cation-codoped polar orthorhombic HfO₂ containing Y (6.25% of cation sites) and Nb (6.25% of cation sites), (001) film, -2% biaxial strain, Hf₂₈Y₂Nb₂O₆₄ SQS cell, homogeneous polarization switching via the tetragonal phase by HSE06 on r2SCAN+rVV10 geometries → computed band gap (at the transition state) 4.79 eV